DFT results

cubic Y₂O₃, yttrium vacancy complexed with interstitial hydrogen (V_{Y}–Hᵢ) by r2SCAN -> metastable (-/0) charge transition level above the VBM 0.47 eV, metastable (2-/-) charge transition level above the VBM 0.81 eV
scheelite LuNbO₄ (#88), fluorine on the oxygen site (F_{O}) by r2SCAN with HSE06 band edges -> (0/+) charge transition level above the VBM 4.12 eV, (0/+) charge transition level below the CBM 1.23 eV
(011̄)-oriented triclinic BaCr₂(P₂O₇)₂ surface (#2), terminated by O (out of CrO), with Cr (out of CrO) and O beneath, from the bulk band edges by HSE06 -> electron affinity 2.50 eV
(101)-oriented tetragonal TiSb₂ surface (#140), Sb-terminated, with Ti beneath by r2SCAN -> work function Φ 4.31 eV